Simulation summary

Q: What does r²SCAN with a full core hole give for an O atom (neighbours Ga at 1.82 Å (which has 4 O), Ga at 1.88 Å (4 O), Zn at 1.96 Å (3 O); 2.97 Å from the defect) at an O vacancy (charge 0; the missing O was bonded to 1 In and 2 Zn; nearest metals Zn at 1.8 Å, In at 1.8 Å, Zn at 1.8 Å, In at 3.4 Å and In at 3.4 Å) in amorphous In-Ga-Zn oxide (In:Ga:Zn = 1:3:2) (1 eV broadening, energy scale calibrated to ZnO's measured peak) (remark: such values missed their lab check; a learned potential made the glass)?
A: The onset of the O K-edge absorption (where the cross-section reaches 0.25 Mb) is 532.56 eV, the centroid of the O K-edge absorption (over 528 to 548 eV) is 538.71 eV, the peak energy of the O K-edge absorption (1st of 2 peaks) is 534.0 eV and the peak energy of the O K-edge absorption (2nd of 2 peaks) is 537.0 eV.

Q: What does r²SCAN give for As on Si's site with added H near the HfO2/SiO2/Si0.75Ge0.25(001) interface, with Si0.75Ge0.25 strained to Si (3.1 Å inside Si0.75Ge0.25 from interface 1, the top Si0.75Ge0.25 (001) surface capped by SiO2) (remark: one site in one model; the passivant doesn't stay bonded at the defect; not checked against measurements)?
A: The passivation reaction energy (negative if exothermic) exchanging atoms with H2 molecules (Fermi level at mid-gap of Si0.75Ge0.25) is 0.73 eV.

Task: estimate the G0W0@ωB97X-D3(BJ)//ωB97X-D3(BJ) result for gaseous AlCl2(OPh) (name: dichloro(phenoxo)aluminium) (remark: not checked against measurements).
Answer: binding energy of occupied level 8 (counted from the highest, with levels of like energy grouped) 13.9 eV, binding energy of occupied level 9 (counted from the highest, with levels of like energy grouped) 14.5 eV, binding energy of occupied level 10 (counted from the highest, with levels of like energy grouped) 14.7 eV, binding energy of occupied level 11 (counted from the highest, with levels of like energy grouped) 14.8 eV, binding energy of occupied level 12 (counted from the highest, with levels of like energy grouped) 15.3 eV and binding energy of occupied level 13 (counted from the highest, with levels of like energy grouped) 15.8 eV

Task: estimate the r²SCAN result for Br_{i} in tantalum [Im-3m] (lowest-energy site, Br coordinated by 6 Ta).
Answer: vibrational energy ħω of Br in the fixed host (lowest of three modes) 28 meV, vibrational energy ħω of Br in the fixed host (middle of three modes) 28 meV and vibrational energy ħω of Br in the fixed host (highest of three modes) 43 meV

Task: estimate the PBE0-D3(BJ)/SMD//B3LYP-D4 result for the aqueous cleavage of the Hf-O bond of Hf(OSiH3)2(OH)-OSiH3 (a cluster model of a silicate of Hf) by HF with H3O⁺ (3 further explicit waters, etchant at 1 mol/L, its parts already together, a path on which the metal first binds the new group) (remark: this method missed its lab check; the change with temperature is unreliable; the metal has fewer neighbors than in many solids, so may react far more easily than its film; the metal may hold too few waters; ωB97M-V's barriers on metals are below measured ones; forms with a further bridge, which can be much lower, were left out).
Answer: log10 of the Eyring rate per bond in s⁻¹ (80 °C, 1 mol/L of preassociated etchant) 7.2

Task: estimate the RPBE//rev-vdW-DF2 result for HCOOH on Ir(211) with 1.8 preadsorbed CH2CHCH2 per nm² (slab area 1.09 × 10⁻¹⁴ cm² per cell) (remark: the same calculation in rev-vdW-DF2 missed its lab check on clean surfaces).
Answer: adsorption energy (negative if bound) -0.21 eV and change in adsorption energy from the clean surface (positive if weaker) 0.27 eV

Q: What does HSE06 on r²SCAN geometries give for an O atom (bonded to 2 Ga and 1 Zn; to 2 Ga without the defect; 3.26 Å from the defect) at interstitial H (charge -1; as a hydroxyl; nearest metals Ga at 2.2 Å, Ga at 2.7 Å, Ga at 2.7 Å, Ga at 2.8 Å and In at 3.0 Å) in amorphous oxide with a metal composition of In:Ga:Zn = 1:4:1 (remark: such values missed their lab check; a learned potential made the glass; metals trap two of the electrons, and in HSE06 such forms are almost never as stable as charge +1; includes a lasting rearrangement of the glass)?
A: The quadrupole coupling C_Q of ¹⁷O is 5.18 MHz.

Q: What does r²SCAN with semicore states give for an O atom (bonded to 3 In and 1 Zn at 2.03 to 2.48 Å) in amorphous In-Zn oxide (In:Zn = 2:1) (defect-free, quenched sample 8) (remark: such values missed their lab check; a learned potential made the glass)?
A: The quadrupole coupling C_Q of ¹⁷O is 2.53 MHz.

Q: What does HSE give for Zr_{Si}-Zr_{Si} in quartz (silica) [P3221] (charge +1, spin 1/2, about C1 symmetry, nucleus: Si with 4 O at 1.59 to 1.63 Å, 3.5 Å from the atom with the most spin) (remark: the isotropic part lacks core polarization)?
A: The isotropic ²⁹Si hyperfine coupling a is 2.87 MHz and the axial ²⁹Si hyperfine coupling b (A∥ = a + 2b) is -0.38 MHz.

Task: estimate the rev-vdW-DF2 result for the surface reaction CH3CH2OH_ads → CH3CH2O_ads + H_ads on Mo(110) with 8.9 × 10¹⁴ cm⁻² of preadsorbed Cl (slab area 1.12 × 10⁻¹⁴ cm² per cell).
Answer: O-H distance in the transition state (breaking bond) 1.21 Å, magnitude of the transition state's imaginary frequency (rigid slab) 1127 cm-1, net Bader charge on the adsorbate in the transition state -0.34 e and zero-point correction to the forward barrier -0.15 eV

Task: estimate the PBEsol on r²SCAN geometries result for Fe diffusing by the vacancy mechanism in tungsten carbide [P-6m2] (C-substitutional, in a pair with V_C, rich limits at Δμi = 0 or zero vacancy formation energy, whichever is reached first, without other compounds) (remark: the same calculation in r2SCAN missed its lab check; an upper bound; a lower path may be missing; diffusion in real samples may be far faster).
Answer: activation energy of diffusion with equilibrium vacancies (W-rich) 3.74 eV and activation energy of diffusion with equilibrium vacancies (C-rich) 4.23 eV

Q: What does transition-state theory on rev-vdW-DF2//r²SCAN+rVV10 give for the reaction W(CO)6 → W(CO)5* + CO* (dissociative adsorption) on bare Co(0001) (0.84 nm² cell) (remark: r2SCAN+rVV10 missed its lab check on barriers; a barrierless path may exist; a higher saddle may lie on the way)?
A: The log10 of the rate constant of crossing the barrier in s⁻¹ (from the adsorbed state, 100 °C) is -20.1, the log10 of the rate constant of crossing the barrier in s⁻¹ (from the adsorbed state, 200 °C) is -13.0, the log10 of the rate constant of crossing the barrier in s⁻¹ (from the adsorbed state, 300 °C) is -8.3 and the log10 of the rate constant of crossing the barrier in s⁻¹ (from the adsorbed state, 400 °C) is -5.0.

Q: What does RPBE//rev-vdW-DF2 give for the reaction 7 CoSi(s) + Co(iPr-amd)2(g) → 4 Co2Si(s) + Si3N4(s) + 15/2 C(s) + 17/2 CH4(g) (iPr-amd: N,N'-diisopropylacetamidinate) (remark: this method missed its lab check, putting depositions too far uphill)?
A: The electronic reaction energy is -8.80 eV, the reaction free energy with each gas at 1 bar (200 °C) is -13.91 eV, the reaction free energy with each gas at 1 bar (300 °C) is -14.82 eV and the reaction free energy with each gas at 1 bar (400 °C) is -15.71 eV.

Task: estimate the r²SCAN result for gallium-doped Zn2SnO4 (P4122) (Ga on 3.12% of Zn sites, 7.7 × 10²⁰ Ga atoms per cm³) (uncharged dopants in a regular array, each next to 6 oxygen atoms, r2SCAN lattice as before doping, point symmetry 2 at the dopant, SOC ignored) (remark: not checked against measurements; another form is close in energy, and other methods may prefer it).
Answer: band velocity relative to the undoped band's (corrected for the array's band folding, at the Fermi surface) 1, spectral weight kept by the unfolded band (at the Fermi surface) 99 %, share of the band on Ga (at the Fermi surface) 1.1 % and share of the band on the replaced atom before doping (at the Fermi surface) 0.6 %

Q: What does r²SCAN ΔSCF give for a Ga atom (neighbours O at 1.84, 1.87, 1.87 and 1.92 Å; nearest metal In at 3.17 Å; 2.46 Å from the defect) at interstitial H (charge +1; as a hydroxyl; nearest metals Zn at 2.4 Å, Ga at 2.5 Å, Zn at 2.5 Å, In at 2.9 Å and In at 3.1 Å) in amorphous In-Ga-Zn oxide (In:Ga:Zn = 3:2:1) (remark: not checked against measurements; a learned potential made the glass; without the cell's charged background, about 0.2 eV higher per unit of positive charge)?
A: The core-level Ga 2p binding-energy shift (relative to its element's mean in the defect-free film) is 0.08 eV.

Q: What does CCSD(T)//ωB97X-D3(BJ) give for the gas-phase dissociative electron attachment e⁻ + SnH2(NMe2)2 → SnH(NMe2)2⁻ + H (remark: not checked against measurements)?
A: The thermochemical threshold energy at 0 K is 0.91 eV.

Task: estimate the r²SCAN result for F at an interstitial site in amorphous Ga-Zn oxide (Ga:Zn = 5:1 at. ratio) (charge: -1, species: fluoride, F neighbors: Ga 1.94 Å, Ga 1.96 Å) (remark: a learned potential made the glass).
Answer: highest harmonic wavenumber of the defect's atoms, with the host held 473 cm-1 and Bader charge of that F -0.81 e

Q: What does r²SCAN give for Te_{As}-V_{Ga} in gallium arsenide (most favourable atomic arrangement for each defect charge) (remark: the spin is unsure)?
A: The transition level above valence band (0/-1) is 0.15 eV, the pressure coefficient of the transition level's height above the valence band (0/-1) is -7 meV/GPa and the pressure coefficient of the transition level's depth below the conduction band (0/-1) is 118 meV/GPa.

Q: What does RPBE//r²SCAN+rVV10 give for the removal of one surface atom as Ge(g) on Ge(110):H (1 ML H on the top Ge atoms) after adsorption of 0.7 O per nm² (periodic surface cell, 1.36 nm² in area) (remark: not checked against measurements; an upper bound)?
A: The removal energy (at the easiest site found, with any ligands taken from the surface) is 5.19 eV.

Task: estimate the r²SCAN molecular dynamics result for the recoil ejection of Hf from the surface of m-HfO2(-111) + 0.8 HF nm⁻² (added to the bare surface) (surface-normal outward recoil, Er = 25.3 eV, Hf with 6 Hf-O / 1 Hf-F bonds to the surface, 1.71 Å below the topmost atom, lateral cell 1.31 nm², 0 K, one trajectory).
Answer: angle of its flight from the normal (as the HfFO(OH) comes clear) 39 degrees, kinetic energy of its lateral motion (as the HfFO(OH) comes clear) 1.07 eV, kinetic energy of its rotation and vibration (as the HfFO(OH) comes clear) 3.10 eV, kinetic energy of the slab (as the HfFO(OH) comes clear) 3.13 eV and largest displacement in the slab (as the HfFO(OH) comes clear) 2.79 Å

Task: estimate the r²SCAN+rVV10 result for the reaction Al-N-H* + TaCl5 → Al-N-TaCl4* + HCl (next cycle's ligand exchange; following N-H* + AlMe3 → N-AlMe2* + CH4 and then N-AlMe2* + NH3 → N-AlMe(NH2)* + CH4 and then N-AlMe(NH2)* + NH3 → N-Al(NH2)2* + CH4; the grafted Al is bonded to one N and two NH2 of the surface) on β-Si3N4(0001) with 6.0 NH2 and 6.0 NH per nm² (1.50 nm² cell) (remark: this method missed its lab check on barriers; a higher saddle may lie on the way; other bonds change too).
Answer: activation barrier (from the adsorbed state) 0.98 eV and overall barrier (largest rise from any state to a later one, desorption included) 1.26 eV

Q: What does PBE0-D3(BJ)//ωB97X-D3(BJ) give for the gas-phase oxidative addition Mo(EtCp)2 + H2O → MoH(EtCp)2(OH) (remark: the same calculation in ωB97M-V missed its lab check on activation energies)?
A: The activation enthalpy at 298 K (from separated reactants, singlet path) is 51.9 kJ/mol.

Task: estimate the RPBE on r²SCAN geometries result for Sb diffusing by the vacancy mechanism in tantalum nitride [P-6m2] (Ta-substitutional, in a pair with V_Ta, rich limits at Δμi = 0 or zero vacancy formation energy, whichever is reached first, without other compounds) (remark: the same calculation in r2SCAN missed its lab check; diffusion in real samples may be far faster).
Answer: activation energy of diffusion with equilibrium vacancies (Ta-rich) 6.09 eV and activation energy of diffusion with equilibrium vacancies (N-rich) 4.20 eV

Q: What does rev-vdW-DF2 give for the transition-state structure for O diffusing into CoSi2(110) (Co/Si termination) (most weakly bound O adatom at a coverage of 4.9 atoms/nm² (4 per cell), the rest remaining adsorbed, between its most stable surface site and its most stable subsurface site within 2.15 Å of the surface)?
A: The largest displacement of a host atom (in the cell, from all its O atoms together) is 0.61 Å and the strain energy of the host lattice (in the cell, from all its O atoms together) is 2.53 eV.

Q: What does rev-vdW-DF2 give for Sb substituting for one Ti atom 1.3 Å beneath the Si-terminated (021) surface of C49-TiSi2 (a < c < b, off-site Sb after relaxation) (remark: the real surface would probably be partly covered by its own adatoms)?
A: The height of Sb above the clean surface's top atoms is 0.88 Å, the displacement of Sb from the lattice site is 2.18 Å, the distance from Sb to the nearest Si is 2.65 Å, the Bader charge of Sb is 0.12 e and the largest displacement of a host atom is 0.26 Å.

Task: estimate the r²SCAN + T-matrix result for Ir on Si's site in diamond cubic Si [Fd-3m] (neutral, 1 unpaired electron) (remark: not checked against measurements; leaves out scattering by the defect's spin or reorientation; rough, as its electronic state depends on the k-points).
Answer: lowest resonant phonon-scattering frequency (sharp or broad, from the scattering phase shifts) 1.9 THz

Q: What does HSE give for As_{Si}-V_{Si} in 4H-silicon carbide [P63mc] (most favourable atomic arrangement for each defect charge) (remark: the spin is unsure; not checked against measurements)?
A: The relaxation volume (charge -1, Fermi level at the valence band top) is 4.9 Å³, the relaxation volume (charge -1, Fermi level at the conduction band bottom) is 4.5 Å³, the slope of the formation energy with tensile biaxial strain in the (001) plane (charge -1, Fermi level at the valence band top) is -82 meV/%, the slope of the formation energy with tensile strain under uniaxial stress along [100] (charge -1, Fermi level at the valence band top, minimum over orientations) is -39 meV/% and the slope of the formation energy with tensile strain under uniaxial stress along [100] (charge -1, Fermi level at the valence band top, maximum over orientations) is -24 meV/%.

Task: estimate the rev-vdW-DF2 on r²SCAN+rVV10 geometries result for the reaction Al-O + H2 → Al-H + H-O of one molecule with one Al-O bond in LaAlO3 in non-crystalline form (for a representative 1.81 Å bond between the Al under attack (bound to 5 O) and the leaving-group O (bound to 2 Al and 1 La, at 114° and 125° to the bond)) (remark: barely checked against measurements; a learned potential made the glass; other bonds change too; probably about 0.2 eV too low, to judge by coupled cluster on molecules; the search is unsure in glasses with a metal; the attacked bond doesn't fully break).
Answer: transition-state energy (relative to the free gas and the empty glass) 2.55 eV

Task: estimate the PBEsol on r²SCAN geometries result for Re diffusing by the vacancy mechanism in zirconium carbide [Fm-3m] (substitutional on the Zr site, paired with V_Zr) (remark: not checked against measurements; a lower path may be missing; activation energies built on it missed their lab check).
Answer: migration barrier (in all three dimensions) 5.17 eV and top of the highest hop in which the guest moves (above the lowest guest-vacancy pair) 5.17 eV

Q: What does PW6B95-D3(BJ)//ωB97X-D3(BJ) give for the homogeneous gas-phase protolytic reaction between Hf(CH3O)4 and CH3SH producing Hf(CH3O)3(CH3S) and CH3OH (remark: the same calculation in ωB97M-V missed its lab check on activation energies; the saddle lies below the separated products)?
A: The activation enthalpy at 298 K (from separated reactants, singlet path) is 17.5 kJ/mol.

Q: What does RPBE//r²SCAN+rVV10 give for initially clean monoclinic WO3(001) with 2.8 × 10¹⁴ O atoms per cm² replaced, each by 2 F atoms (periodic surface cell, 1.08 nm² in area)?
A: The shift of the vacuum level from the unmodified surface (against the potential deep in the slab) is 0.87 eV.

Q: What does r²SCAN+rVV10 give for In-substituted ZnO in the rocksalt structure (cation-site occupancy: 8.33% In, 4.17% compensating vacancies) (fully relaxed Zn42In4O48 supercell, one special quasi-random structure) (remark: not checked against measurements)?
A: The lattice constant a is 4.289 Å.